First-principles data

DFT-PBE run on ZrVN2 (zirconium vanadium nitride) in P4/mmm (remark: not the ground state) finished: total magnetic moment per atom = 0.34 μ_B/atom
MACE-MPA-0 (machine-learned potential) run on CdHgSe2 (cadmium mercury selenide) in P-4m2 finished: Hill shear modulus = 12.86 GPa, Young's modulus (Voigt–Reuss–Hill average) = 34.73 GPa, relative energy E_rel (reference: P3m1 structure) = 1.36 meV atom⁻¹, VRH Poisson's ratio = 0.351, speed of sound (longitudinal, polycrystalline) = 2.963 km/s, transverse sound velocity v_t of the polycrystalline aggregate = 1.421 km/s
DFT (r2SCAN) run on In2Os2O7 (indium osmium oxide) in Fd-3m finished: total magnetic moment per atom = 0.36 μ_B/atom
rigid-ion Morse (force field) run on Mg2ZnO3 (magnesium zinc oxide) in P3m1, (0001) biaxial strain, ε_∥ = -2.4%, ε_⊥ = 0 finished: total energy per atom referenced to zero strain = 13.97 meV atom⁻¹, avg. in-plane stress (+ = tension) = -8.270 GPa
DFT (r2SCAN) run on AgCuAl2 in Cm finished: mean density of states in a window of roughly ±0.2 eV centred on E_F = 0.304 states/eV per atom, average v_F = 10.36 10⁵ m/s
SevenNet-0 (machine-learned potential) run on SnGeSi2O8 in Pm, +1% equibiaxial strain in (010) finished: volume = 9.7 A^3/atom
PET-OMat-S (machine-learned potential) run on ZrTiSiGe in Pmmm finished: incompressibility = 113 GPa
PBE+rVV10L run on GeBi2Se2Te2, sheet (remark: doubtful) finished: CBM depth below vacuum = 5.01 eV
DFT-PBE run on MgCuAl4O8 (magnesium copper aluminum oxide) in F-43m finished: largest atomic spin magnetic moment = 0.608 μB
DFT-PBE run on Mg3SSe2 in I-4m2 finished: E_f = -1.30 eV per atom
SevenNet-l3i5 (machine-learned potential) run on MgCd2ZnTe4 (magnesium cadmium zinc telluride) in P3m1 finished: Hill shear modulus = 12.50 GPa, Young's modulus (Voigt–Reuss–Hill average) = 33.57 GPa, elastic stiffness coefficient c11 = 51.95 GPa, elastic stiffness coefficient c12 = 29.19 GPa, elastic stiffness coefficient c13 = 23.62 GPa, elastic stiffness coefficient c33 = 62.85 GPa
DFT (LDA) run on CaCO3 in Pnma, +0.8% biaxial strain in the (001) plane (remark: doubtful) finished: directional harmonic mean hole mass ⟨1/m_h*⟩⁻¹ = 2.593 m_0
PET-MAD-S 1.6 (machine-learned potential) run on La-123 (La-123), +1% equibiaxial strain in (001) finished: total energy per atom referenced to zero strain = 2.230 meV atom⁻¹, avg. in-plane stress (+ = tension) = 2.580 GPa
revPBE run on MoTi2VO8 in Cmm2 finished: mean density of states in a window of roughly ±0.4 eV centred on E_F = 0.362 states/eV per atom, spin polarisation near the Fermi level = 75.37 %, largest atomic spin magnetic moment = 1.393 μB
rev-vdW-DF2 run on Pb3VPO8 in R3m finished: volume = 14.1 A^3/atom
DFT (LDA) run on GaVSi2 (gallium vanadium silicide) in R3m finished: volume = 14.1 A^3/atom
DFT-PBEsol run on Sc2Ge2O7 in Fd-3m, +1.6% biaxial strain in the (111) plane finished: volume = 10.3 A^3/atom
DFT-PBE run on NbSi7C8 in P3m1 finished: theoretical E_g = 0.00 eV
DFT-PBE run on Sc5AlN6 (scandium aluminum nitride) in C2/m, +1% equibiaxial strain in (001) finished: theoretical direct gap E_g,dir = 0.233 eV
PET-OMat-S (machine-learned potential) run on Ta2HfC3 in I4/mmm finished: elastic stiffness coefficient c44 = 158.6 GPa, VRH Poisson's ratio = 0.227, speed of sound (longitudinal, polycrystalline) = 6.235 km/s, transverse sound velocity v_t of the polycrystalline aggregate = 3.706 km/s, Debye temperature from elastic constants = 539.5 K
DFT (LDA) run on SeS2 in C2, +2% biaxial strain in the (010) plane finished: volume = 21.4 A^3/atom
DFT (LDA) run on MgZnCl4 in P-4m2, +2% uniaxial strain along [110], other dimensions held (remark: doubtful) finished: directional harmonic mean hole mass ⟨1/m_h*⟩⁻¹ = 1.783 m_0
DFT-PBE run on C14 Laves phase MgZn2 (remark: doubtful) finished: mean density of states in a window of roughly ±0.4 eV centred on E_F = 0.269 states/eV per atom
DFT-PBEsol run on In4GeO8 in C2/m finished: conduction-band effective mass = 0.20 m_0
DFT-PBEsol run on MoTe2 (molybdenum ditelluride), atomically thin sheet finished: CBM depth below vacuum = 3.73 eV
LAK run on SnSiO4 in P-421m finished: directional harmonic mean hole mass ⟨1/m_h*⟩⁻¹ = 1.599 m_0
DFT-PBEsol run on WNbO4 (tungsten niobium oxide) in Cmmm finished: volume = 11.3 A^3/atom
PBE+D3(BJ) run on ZnSnO2 (zinc tin oxide) in P4mm finished: lattice parameter along the a axis = 3.888 Å, lattice parameter c = 4.439 Å, ρ_calc = 5.348 g/cc, average nearest-neighbor distance ⟨d_NN⟩ = 2.075 Å
r2SCAN+D3(BJ) run on NbW3S2Se6 in P3m1, +2.4% equibiaxial strain in (0001) finished: theoretical E_g = 0.00 eV
HSE06@PBE run on AlInGa6As8 (aluminum indium gallium arsenide) in I-42m, uniaxial strain ε = +1% along [100] finished: theoretical direct gap E_g,dir = 1.390 eV
revPBE run on SrTiO3 in P4mm finished: directional harmonic mean hole mass ⟨1/m_h*⟩⁻¹ = 1.279 m_0
GFN1-xTB (tight binding) run on GeSi2N4 in Cc, -3% equibiaxial strain in (001) finished: volume = 10.5 A^3/atom